Task: estimate the EAM (force field) result for Ag2AuNi5 (space group Fmm2).
Answer: transverse speed of sound in a polycrystal 1.644 km/s and elastic Debye temperature 231.8 K

Q: What does HSE06 give for EuAg2GaGe (space group I4mm)?
A: The transverse speed of sound in a polycrystal is 1.994 km/s and the elastic Debye temperature is 237.8 K.

Task: estimate the PBEsol result for Mo2Co3Ag (space group P-6m2).
Answer: transverse speed of sound in a polycrystal 2.588 km/s and elastic Debye temperature 368.4 K

Task: estimate the PBEsol result for O3SrZn2 (space group Immm).
Answer: transverse speed of sound in a polycrystal 3.079 km/s and elastic Debye temperature 445.4 K

Q: What does PBEsol give for MgSe2Te2Zn3 (space group Amm2)?
A: The transverse speed of sound in a polycrystal is 2.061 km/s and the elastic Debye temperature is 231.4 K.

Task: estimate the r²SCAN result for scandium orthovanadate (space group Cmcm).
Answer: transverse speed of sound in a polycrystal 3.902 km/s and elastic Debye temperature 548.2 K

Task: estimate the PET-OMat-S (machine-learned potential) result for As4Ba2CoIr3 (space group C222).
Answer: transverse speed of sound in a polycrystal 1.952 km/s and elastic Debye temperature 233.4 K

Q: What does SevenNet-l3i5 (machine-learned potential) give for MnCo5Pt2 (space group I4/mmm)?
A: The transverse speed of sound in a polycrystal is 2.759 km/s and the elastic Debye temperature is 395.2 K.

Q: What does PBEsol give for Ag2SiSe3 (space group Cmc21)?
A: The transverse speed of sound in a polycrystal is 1.627 km/s and the elastic Debye temperature is 189.7 K.

Task: estimate the PBEsol result for AlCu3 (space group Pmmm).
Answer: transverse speed of sound in a polycrystal 2.459 km/s and elastic Debye temperature 359.3 K

Q: What does SevenNet-0 (machine-learned potential) give for BaO18Si8Sr (space group P312)?
A: The transverse speed of sound in a polycrystal is 4.332 km/s and the elastic Debye temperature is 619.2 K.

Q: What does r²SCAN give for O8SnTi3 (space group C222)?
A: The transverse speed of sound in a polycrystal is 3.527 km/s and the elastic Debye temperature is 515.6 K.

Task: estimate the HSE06 result for Ca2O5W (space group C2/c).
Answer: transverse speed of sound in a polycrystal 3.402 km/s and elastic Debye temperature 475.0 K

Task: estimate the PET-MAD-S 1.6 (machine-learned potential) result for AsBa2Br2SbSr2 (space group P2/m).
Answer: transverse speed of sound in a polycrystal 1.911 km/s and elastic Debye temperature 187.2 K

Task: estimate the PBEsol result for GaO2PSe2 (space group P1).
Answer: transverse speed of sound in a polycrystal 2.070 km/s and elastic Debye temperature 247.7 K

Q: What does PET-OMat-S (machine-learned potential) give for Mo2O8PbSr (space group I-4)?
A: The transverse speed of sound in a polycrystal is 2.167 km/s and the elastic Debye temperature is 290.7 K.